Within LAK ΔSCF on r2SCAN geometries, an In atom (with a share of the trapped electrons; neighbours O at 2.10, 2.21, 2.27, 2.30 and 2.36 Å; nearest metal In at 2.75 Å; 2.64 Å from the defect) at interstitial H (charge -1; as a hydroxyl; nearest metals Zn at 2.6 Å, In at 2.6 Å, Zn at 3.0 Å, In at 3.0 Å and In at 3.2 Å) in amorphous InGaZnO_x (In/Ga/Zn molar ratio 5/1/3) (remark: not checked against measurements; a learned potential made the glass; it may ionize in a larger cell; metals trap two of the electrons, and in HSE06 such forms are almost never as stable as charge +1; includes a lasting rearrangement of the glass; without the cell's charged background, about 0.2 eV higher per unit of positive charge) is found to have a core-level In 3d binding-energy shift (relative to its element's mean in the defect-free film) of -0.51 eV. Bis(cyclopentadienyl)dimethylhafnium adsorbed on a full inhibitor layer of acetic acid (bound by AcOH + NH2* → C2H3O2* + NH3; 4.3 per nm²) on amorphous Si3N4 with 4.3×10¹⁴ cm⁻² NH2 and 4.3×10¹⁴ cm⁻² NH (1.16 nm² cell) was studied in transition-state theory on ωB97M-V//r2SCAN+rVV10 (remark: not checked against measurements; one patch of a glass that a learned potential made; the slab has a lower form; with estimated vibrations), where its Arrhenius activation energy of molecular desorption (250 °C) equals 0.88 eV, its log10 of the rate constant of molecular desorption in s⁻¹ (150 °C) equals 7.2, its log10 of the rate constant of molecular desorption in s⁻¹ (250 °C) equals 9.3 and its log10 of the rate constant of molecular desorption in s⁻¹ (350 °C) equals 10.6. oxygen vacancy near the a-HfO2/a-InGa3Zn2O8 interface (4.0 Å into the amorphous InGa3Zn2O8 from interface 2, at a site bonded to 1 Ga + 3 In) was studied in HSE06 (remark: one site in one model), where its net spin moment (charge state 0) equals 0.00 μB and its shortest distance across the vacancy, In-In (charge state 0) equals 3.04 Å. Within RPBE, tetragonal InRuSc2 in P4/mmm (remark: not checked against measurements) is found to have a ballistic conductance per area (across the (001) plane) of 0.478 ×10¹⁵ S/m², a ballistic conductance per area (across the (100) plane) of 0.304 ×10¹⁵ S/m², a ballistic conductance per area (across the (110) plane) of 0.349 ×10¹⁵ S/m², a ballistic conductance per area (across the (101) plane) of 0.380 ×10¹⁵ S/m², a ballistic conductance per area (across the (111) plane) of 0.388 ×10¹⁵ S/m² and a ballistic conductance per area (mean over all planes) of 0.417 ×10¹⁵ S/m². O3(ads) → O2(ads) + O(ads) on Rh(111) at an O precoverage of 6.0 nm⁻² (1.01 nm² cell) was studied in optB88-vdW//rev-vdW-DF2 (remark: the same calculation in rev-vdW-DF2 missed its lab check on clean surfaces' barriers; an adsorbed state may be short-lived; it may split as it lands), where its activation barrier from the adsorbed reactant equals 0.02 eV. The reaction O-H* + MoO2Br2 → O-MoOBr2(OH)* on amorphous Ta2O5 with 4.7 OH per nm² (1.27 nm² cell) was studied in r2SCAN+rVV10 (remark: this method missed its lab check on barriers; a higher saddle may lie on the way; one patch of a glass that a learned potential made; other bonds change too; the slab has a lower form), where its transition-state energy (relative to the separated reactants) equals -1.39 eV. PH* dissociation to H* and P* on the Co/Si-terminated CoSi(100) surface was studied in harmonic transition-state theory on optB88-vdW//rev-vdW-DF2 (remark: the same calculation in rev-vdW-DF2 missed its lab check on barriers), where its log10 of the forward rate constant in s⁻¹ (200 °C) equals 13.0, its log10 of the forward rate constant in s⁻¹ (300 °C) equals 13.1, its log10 of the forward rate constant in s⁻¹ (400 °C) equals 13.1 and its log10 of the backward rate constant in s⁻¹ (300 °C, per site at unit coverages) equals 12.4. the gas-phase reaction CH3CH2OH + SiH(OSiH3)3 → H2 + Si(OSiH3)3(OCH2CH3) (second reactant: a molecular model of a hydride; surface modeled: silica) was studied in ωB97M-V//ωB97X-D3(BJ) (remark: not checked against measurements), where its reaction enthalpy at 298 K equals -114.4 kJ/mol, its Gibbs energy of reaction at 100 °C and 1 bar equals -95.5 kJ/mol, its Gibbs energy of reaction at 200 °C and 1 bar equals -89.9 kJ/mol, its Gibbs energy of reaction at 300 °C and 1 bar equals -84.4 kJ/mol and its Gibbs energy of reaction at 400 °C and 1 bar equals -79.1 kJ/mol. Within ωB97X-D3(BJ), gaseous MnCl3 (name: manganese trichloride) is found to have a harmonic wavenumber (mode 1 of 6 in ascending order) of 84 cm-1, a harmonic wavenumber (mode 2 of 6 in ascending order) of 110 cm-1, a harmonic wavenumber (mode 3 of 6 in ascending order) of 113 cm-1, a harmonic wavenumber (mode 4 of 6 in ascending order) of 364 cm-1, a harmonic wavenumber (mode 5 of 6 in ascending order) of 459 cm-1 and a harmonic wavenumber (mode 6 of 6 in ascending order) of 510 cm-1. Within r2SCAN on r2SCAN+rVV10 geometries, an F atom (bonded to Si of the surface; one of 3 alike) of reacted SF6 (split into F3S (on Ni) and 3 × F (on Si)) on bare Pnma-NiSi(010) (shortest cell edge along b) (coverage 0.89 per nm²) (remark: the thin slab distorts; the surface is metastable, as it has a lower form; other products may be lower) is found to have a Bader charge of F (ground state) of -0.86 e, a Bader charge of F (with the core hole, counting its charge) of -0.08 e, an adsorbate's gain of Bader electrons with the core hole (which overstates the charge transfer) of 0.33 and a range of the initial-state F 1s shifts over the like atoms (highest less lowest) of 0.12 eV. tBuCOOH adsorbed on hydroxylated monoclinic HfO2(-111), with 2.3 terminal OH and 2.3 bridging OH per nm² (coverage 0.76 per nm², reacted: split into C5H9O2 (on Hf) and H (on O), 1 O-H bond opened) was studied in rev-vdW-DF2//r2SCAN+rVV10 (remark: not checked against measurements; other products may be lower), where its reactive adsorption energy from the gas (negative if exothermic) equals -2.34 eV. the reaction CH2C(C)CHO* + O* → CH2C(C)CO* + OH* on Ru(10-15) was studied in harmonic transition-state theory on optB88-vdW//rev-vdW-DF2 (remark: the same calculation in rev-vdW-DF2 missed its lab check on barriers), where its log10 of the forward rate constant in s⁻¹ (200 °C, per site at unit coverages) equals -5.8, its log10 of the forward rate constant in s⁻¹ (300 °C, per site at unit coverages) equals -2.5, its log10 of the forward rate constant in s⁻¹ (400 °C, per site at unit coverages) equals -0.2 and its log10 of the backward rate constant in s⁻¹ (300 °C, per site at unit coverages) equals 0.1. Within HSE06 ΔSCF on r2SCAN+rVV10 geometries, a Nb atom (bonded to 5 N) of gaseous pentakis(dimethylamido)niobium (Nb(NMe2)5) (isolated molecule) (remark: its lab check passed, but lacked some of these elements; its calibration, in a metal, may not carry over; less sure for a transition metal in a compound) is found to have a core-level Nb 3d5/2 binding energy (from the vacuum level, calibrated to one measured line) of 210.14 eV. O-site F in amorphous Ga-Zn mixed oxide ([Ga]:[Zn] = 2:1) (at an O site originally bonded to Ga at 1.84 Å, Ga at 1.86 Å, Ga at 1.89 Å, Fermi level at the conduction band minimum, against ½F2 and ½O2) was studied in DD-PBE0 (remark: a learned potential made the glass; not checked against measurements; one site in one model; includes a lasting rearrangement of the glass), where its formation energy (charge -1) equals 1.07 eV. Within r2SCAN, an H atom (neighbours Zn at 2.21 Å (which has 4 O); nearest O at 2.52 and 2.57 Å; H at 0.767 Å) at an O vacancy holding two H (charge +1; as H2; the missing O was bonded to 1 In, 1 Ga and 1 Zn; nearest metals In at 2.1 Å, Zn at 2.4 Å, Zn at 2.9 Å, Ga at 3.0 Å and Ga at 3.2 Å) in amorphous InGaZnO4 (cooled at 3 K/ps) (remark: not checked against measurements; a learned potential made the glass; it may ionize in a larger cell; this form is never the stable one in HSE06) is found to have an isotropic ¹H hyperfine coupling of 119 MHz, a principal ¹H hyperfine value (smallest in size) of 118 MHz, a principal ¹H hyperfine value (middle in size) of 118 MHz and a principal ¹H hyperfine value (largest in size) of 122 MHz. Si–O scission (cluster: Si(CH3)3-OSiH3, model for: low-k OSG, etchant: H2SO4, solvent: water) (3 further explicit waters, etchant at 1 mol/L, its parts already together, direct path with no adduct) was studied in ωB97M-V/C-PCM//B3LYP-D4 (remark: this method missed its lab check), where its Gibbs energy of the reactant complex relative to the separated reactants (25 °C) equals 27.1 kJ/mol, its Gibbs energy of the transition state relative to the separated reactants (Si-O forms, Si-O breaks and 2 H transfers, 25 °C) equals 85.3 kJ/mol and its Gibbs energy of the product complex relative to the separated reactants (25 °C) equals 26.5 kJ/mol. Within r2SCAN, an In atom (bonded to 6 O; 3.69 Å from the defect) at an O vacancy holding one H (charge +1; as H on metal; the missing O was bonded to 3 In; nearest metals In at 2.0 Å, In at 2.1 Å, In at 2.2 Å, In at 3.2 Å and Ga at 3.6 Å) in amorphous InGaZnO_x (In/Ga/Zn molar ratio 3/1/1) (remark: such values missed their lab check, which had only other elements; a learned potential made the glass) is found to have a quadrupole coupling C_Q of ¹¹⁵In of -287 MHz and a field-gradient asymmetry η of 0.31. Within CCSD(T)//PBE0-D3(BJ), the gas-phase reaction SiH(CH3)3 → Si(CH3)3 + H (remark: not checked against measurements) is found to have a reaction enthalpy at 298 K of 394.9 kJ/mol. cubic SiC (3C, F-43m) with 6.25% of the silicon atoms replaced by tellurium (3.0×10²¹ cm⁻³) (periodic array of neutral dopants, at the undoped r2SCAN lattice, site symmetry -43m) was studied in r2SCAN (remark: not checked against measurements), where its mean nearest-neighbor distance of Te equals 2.057 Å, its displacement of Te from the lattice site equals 0.00 Å and its mean nearest-neighbor distance of the replaced atom in the undoped host equals 1.887 Å. Within ωB97X-D3(BJ), the transition state of the gas-phase reaction Hf(CH3O)3Cp + Si(OH)(NH2)3 → Hf(OSi(NH2)3)(CH3O)2Cp + CH3OH (singlet path; second reactant: a molecular model of a silanol on nitride; surface modeled: silicon nitride) is found to have a H-O distance (forming bond) of 1.27 Å and a H-O Mayer bond order (forming bond) of 0.41. the gas-phase dissociative electron attachment e⁻ + Ga(allyl)2 → Ga(allyl)⁻ (rearranged) + allyl was studied in ωB97M-V//ωB97X-D3(BJ) (remark: not checked against measurements), where its thermochemical threshold energy at 0 K equals 0.61 eV. dissociative electron attachment to gas-phase InBr2 yielding InBr⁻ + Br was studied in r2SCAN-D4//ωB97X-D3(BJ) (remark: not checked against measurements), where its thermochemical threshold energy at 0 K equals 1.02 eV. the elementary step cyclo[CH2CH2CH2CH2CH]* → cyclo[CH2CH2CH2CHCH]* + H* on the Al/Ni-terminated NiAl(110) surface was studied in harmonic transition-state theory on rev-vdW-DF2 (remark: this method missed its lab check on barriers), where its log10 of the forward rate constant in s⁻¹ (200 °C) equals 7.5, its log10 of the forward rate constant in s⁻¹ (300 °C) equals 8.4, its log10 of the forward rate constant in s⁻¹ (400 °C) equals 9.1 and its log10 of the backward rate constant in s⁻¹ (300 °C, per site at unit coverages) equals 5.8. CH3CCH on Si-terminated CoSi2(111) was studied in detailed balance with unit sticking on RPBE//rev-vdW-DF2 (remark: the same calculation in rev-vdW-DF2 missed its lab check on binding energies), where its log10 of the desorption rate constant in s⁻¹ (200 °C) equals 2.7, its log10 of the desorption rate constant in s⁻¹ (300 °C) equals 5.3 and its log10 of the desorption rate constant in s⁻¹ (400 °C) equals 7.1.